Calculated properties

According to rev-vdW-DF2, MgGeO2 (P4mm) (at 3 GPa) (remark: doubtful) has a harmonic mean of the directional hole effective masses of 1.696 m_e. According to HSEsol, tetragonal lead titanate (No. 99) has a theoretical minimum vertical band gap of 3.539 eV. At the PBE level, Ga5AlN6 (P3m1) (-2.4% biaxial strain in the (10-10) plane) shows a cell length c of 15.26 Å, a mass density of 5.683 g/cm³, a mean distance to the closest neighbouring atom of 1.927 Å, a shortest bond length from N to its first coordination sphere of 1.879 Å, a distance from N to its farthest first-shell neighbor of 1.952 Å and a strain perpendicular to the (10-10) plane of 1.525 %. At the PBEsol level, tetragonal Cs2F3Rb (No. 139) shows an electron effective mass of 0.42 m_e. At the PBE level, PtPdSi (P4/nmm) shows a mass density of 11.58 g/cm³ and a mean distance to the closest neighbouring atom of 2.485 Å. At the PET-MAD-S 1.6+D3(BJ) (machine-learned potential) level, rhombohedral AsBrCdZn (No. 160) shows a G_Hill of 6.07 GPa, an aggregate Young's modulus Y (VRH) of 17.24 GPa, a stiffness matrix element C11 of 62.45 GPa, a stiffness matrix element C12 of 56.63 GPa, a stiffness matrix element C13 of 17.73 GPa and a stiffness matrix element C33 of 40.10 GPa. At the PET-OMAD-S (machine-learned potential) level, tetragonal AgCdCu2 (No. 123) shows a G_Hill of 36.82 GPa, an aggregate Young's modulus Y (VRH) of 99.97 GPa, a stiffness matrix element C11 of 156.0 GPa, a stiffness matrix element C12 of 91.08 GPa, a stiffness matrix element C13 of 108.4 GPa and a stiffness matrix element C33 of 127.4 GPa. At the PBE level, LiBiZr2O6 (P4/mmm) (on the lattice of LiBiGe2O6) shows a mean distance to the closest neighbouring atom of 2.039 Å and an average Zr-site bond length (6 nearest neighbors) of 1.917 Å.